Calculated properties

a free-standing (100) film of 6 cation layers cut from antipolar orthorhombic (Pbca) HfO2 (indexed on a 10.0 × 5.2 × 5.0 Å cell, with 1 NH3 taken up on each face per 26 Å² cell) was studied in HSE06 on r2SCAN+rVV10 geometries (remark: not checked against measurements; the bare film is only metastable), where its ΔE per adsorbed NH3 with respect to the clean film (negative when adsorption is favored) equals -1.436 eV.